First-principles data

* IrZn6 [Fm-3m]: TM D(E) averaged from about 0.2 eV below to about 0.2 eV above EF 0.299 states/eV per atom
* Ta3GeAs5 [C2]: DFT-PBEsol vL (polycrystal) 4.597 km s⁻¹, vt (polycrystal) 2.300 km s⁻¹, θD^el 302.9 K
* Hf3Si2 [P4/mbm], (110) in-plane biaxial strain of -3%: DFT (r2SCAN) (remark: without LO-TO splitting) highest phonon wavenumber at q = 0 (without LO–TO splitting) 466 1/cm
* PdAl2 [Fm-3m], +2.25% shear strain between [110] and [001]: DFT-PBEsol (remark: without LO-TO splitting) highest phonon wavenumber at q = 0 (without LO–TO splitting) 284 1/cm